Task: estimate the G0W0@ωB97X-D3(BJ)//ωB97X-D3(BJ) result for gaseous HfCp(OH)2 (name: (cyclopentadienyl)dihydroxohafnium) (remark: not checked against measurements).
Answer: electron binding energy of occupied level 1, numbered downward from the highest with degenerate levels taken together 5.8 eV, electron binding energy of occupied level 2, numbered downward from the highest with degenerate levels taken together 9.0 eV, electron binding energy of occupied level 3, numbered downward from the highest with degenerate levels taken together 9.1 eV, electron binding energy of occupied level 4, numbered downward from the highest with degenerate levels taken together 11.3 eV, electron binding energy of occupied level 5, numbered downward from the highest with degenerate levels taken together 11.6 eV and electron binding energy of occupied level 6, numbered downward from the highest with degenerate levels taken together 11.9 eV

Task: estimate the G0W0@ωB97X-D3(BJ)//ωB97X-D3(BJ) result for gaseous Pt(C2H4)(CO)2 (name: dicarbonyl(ethylene)platinum) (remark: not checked against measurements).
Answer: electron binding energy of occupied level 1, numbered downward from the highest with degenerate levels taken together 9.2 eV, electron binding energy of occupied level 2, numbered downward from the highest with degenerate levels taken together 9.6 eV, electron binding energy of occupied level 3, numbered downward from the highest with degenerate levels taken together 9.9 eV, electron binding energy of occupied level 4, numbered downward from the highest with degenerate levels taken together 10.1 eV, electron binding energy of occupied level 5, numbered downward from the highest with degenerate levels taken together 11.5 eV and electron binding energy of occupied level 6, numbered downward from the highest with degenerate levels taken together 13.1 eV

Q: What does G0W0@ωB97X-D3(BJ)//ωB97X-D3(BJ) give for gaseous SeO2(OH)2 (name: dihydroxodioxoselenium)?
A: The electron binding energy of occupied level 1, numbered downward from the highest with degenerate levels taken together is 12.4 eV, the electron binding energy of occupied level 2, numbered downward from the highest with degenerate levels taken together is 12.7 eV, the electron binding energy of occupied level 3, numbered downward from the highest with degenerate levels taken together is 13.1 eV, the electron binding energy of occupied level 4, numbered downward from the highest with degenerate levels taken together is 13.9 eV, the electron binding energy of occupied level 5, numbered downward from the highest with degenerate levels taken together is 14.6 eV and the electron binding energy of occupied level 6, numbered downward from the highest with degenerate levels taken together is 15.2 eV.

Task: estimate the G0W0@ωB97X-D3(BJ)//ωB97X-D3(BJ) result for gaseous MoFCl5 (name: pentachlorofluoromolybdenum) (remark: not checked against measurements).
Answer: electron binding energy of occupied level 1, numbered downward from the highest with degenerate levels taken together 11.2 eV, electron binding energy of occupied level 2, numbered downward from the highest with degenerate levels taken together 11.5 eV, electron binding energy of occupied level 3, numbered downward from the highest with degenerate levels taken together 11.9 eV, electron binding energy of occupied level 4, numbered downward from the highest with degenerate levels taken together 12.3 eV, electron binding energy of occupied level 5, numbered downward from the highest with degenerate levels taken together 12.8 eV and electron binding energy of occupied level 6, numbered downward from the highest with degenerate levels taken together 13.8 eV

Q: What does G0W0@ωB97X-D3(BJ)//ωB97X-D3(BJ) give for gaseous TiCp(NMe2)3 (name: (cyclopentadienyl)tris(dimethylamido)titanium) (remark: not checked against measurements)?
A: The electron binding energy of occupied level 1, numbered downward from the highest with degenerate levels taken together is 7.3 eV, the electron binding energy of occupied level 2, numbered downward from the highest with degenerate levels taken together is 7.9 eV, the electron binding energy of occupied level 3, numbered downward from the highest with degenerate levels taken together is 8.1 eV, the electron binding energy of occupied level 4, numbered downward from the highest with degenerate levels taken together is 8.9 eV, the electron binding energy of occupied level 5, numbered downward from the highest with degenerate levels taken together is 10.6 eV and the electron binding energy of occupied level 6, numbered downward from the highest with degenerate levels taken together is 11.0 eV.

Task: estimate the G0W0@ωB97X-D3(BJ)//ωB97X-D3(BJ) result for gaseous SiH2(NHtBu) (name: (tert-butylamido)dihydridosilicon) (remark: not checked against measurements).
Answer: electron binding energy of occupied level 1, numbered downward from the highest with degenerate levels taken together 7.4 eV, electron binding energy of occupied level 2, numbered downward from the highest with degenerate levels taken together 9.5 eV, electron binding energy of occupied level 3, numbered downward from the highest with degenerate levels taken together 10.3 eV, electron binding energy of occupied level 4, numbered downward from the highest with degenerate levels taken together 11.8 eV, electron binding energy of occupied level 5, numbered downward from the highest with degenerate levels taken together 11.9 eV and electron binding energy of occupied level 6, numbered downward from the highest with degenerate levels taken together 12.2 eV

Q: What does G0W0@ωB97X-D3(BJ)//ωB97X-D3(BJ) give for gaseous GeHBr (name: bromogermylene)?
A: The electron binding energy of occupied level 1, numbered downward from the highest with degenerate levels taken together is 9.5 eV, the electron binding energy of occupied level 2, numbered downward from the highest with degenerate levels taken together is 11.1 eV, the electron binding energy of occupied level 3, numbered downward from the highest with degenerate levels taken together is 12.3 eV and the electron binding energy of occupied level 4, numbered downward from the highest with degenerate levels taken together is 17.2 eV.

Task: estimate the G0W0@ωB97X-D3(BJ)//ωB97X-D3(BJ) result for gaseous AlH2Br (name: bromodihydridoaluminium).
Answer: electron binding energy of occupied level 1, numbered downward from the highest with degenerate levels taken together 10.9 eV